Simulation summary

## the reactant complex of the gas-phase addition MoO2I2 + NH3 → Mo(NH2O)(OH)I2, singlet
ωB97X-D3(BJ) results
r_H–N (bond cleaved in the reaction): 1.02 Å
MBO of the H–N bond that breaks in the reaction: 0.95
H-O bond distance (bond that forms during the reaction): 2.81 Å
Mayer bond order of the H–O bond formed in the reaction: 0.00
N-O bond distance (bond that forms during the reaction): 2.70 Å
Mayer bond order of the N–O bond formed in the reaction: 0.00

## InGaZnO4 in P2/m, N_{O}-Sn_{In} pair, cation-ordered cell, minimum-energy defect configuration for every charge state
r2SCAN results
remark: not checked against measurements
relaxation volume ΔV_rel of the 0 charge state: -0.1 Å3
strain derivative of the formation energy in charge state 0 under tensile biaxial strain in the (001) plane: 42 meV/%
∂E_form/∂ε for [100] uniaxial loading with free lateral relaxation, tensile strain positive, charge 0: 15 meV/%

## clean Rh(111), Si atom (in C4H13NSi2; bonded to N and C, and to 3 Rh of the surface) of reacted SiMe3(NHSiMe3) (split into C4H13NSi2 (on Rh) and 2 × CH3 (on Rh)), surface concentration Γ = 1.01 nm⁻²
RPBE ΔSCF on r2SCAN+rVV10 geometries results
remark: its lab check passed, but had no case like this; other products may be lower
BE(Si 2p3/2) relative to the Fermi edge with single-line experimental calibration: 100.04 eV

## *CH2 + *O → *CH + *OH on Ir(111)
harmonic transition-state theory on r2SCAN+rVV10//rev-vdW-DF2 results
remark: the same calculation in rev-vdW-DF2 missed its lab check on barriers
log10 of the forward rate constant in s⁻¹ at 200 °C, per site at unit coverages: -0.8
log10 of the forward rate constant in s⁻¹ at 300 °C, per site at unit coverages: 1.6
log10 of the forward rate constant in s⁻¹ at 400 °C, per site at unit coverages: 3.4
log10 of the site-normalized backward rate constant in s⁻¹ at unit coverages, 300 °C: -3.1

## freestanding (011)-oriented HfO2 thin film 8 cation layers thick, cut from the ferroelectric orthorhombic Pca2_1 phase, c as the polar axis, uptake of 3 HF per surface in a 37 Å² cell
r2SCAN+rVV10 results
remark: not checked against measurements
mean cation q_Bader (cation layer 7 from the +P face): 2.67 e
mean cation q_Bader (cation layer 8 from the +P face): 2.71 e

## gaseous BEtCl, name: chloro(ethyl)boron
PBE0-D3(BJ)//ωB97X-D3(BJ) results
remark: not checked against measurements
vertical ionization energy: 7.96 eV
VEA: -0.05 eV
AEA: 0.51 eV
vertical detachment energy of the anion: 1.02 eV

## α-PbO2 form of TiO2 co-doped on the Ti sublattice with 1 La and 1 Ta per 16 formula units, most stable configuration found, fully relaxed cell
LDA results
remark: the same calculation in r2SCAN+rVV10 missed its lab check; the rutile cell is partly reconstructed; the rutile cell can't hold a distortion that may lower it; the α-PbO2-type cell is partly reconstructed; these methods wrongly put other TiO2 phases below rutile; the α-PbO2-type cell's phonons weren't tested
energy difference ΔE relative to the rutile structure: -80.4 meV per formula unit

## hydroxylated monoclinic ZrO2(-111), with 4.5 bridging OH per nm², carrying the product of O-H* + RuO4 → O-RuO3(OH)*, reaction RuO3(OH)* + H2 → (RuO3(OH)·H2)* (with its H-H bond parted), 1.33 nm² surface unit cell
rev-vdW-DF2//r2SCAN+rVV10 results
remark: not checked against measurements
surface reaction barrier starting from the adsorbed state: 0.12 eV
ΔE_TS (vs. separated reactants): 0.06 eV
ΔE_rxn (separated reactants → adsorbed products): -2.84 eV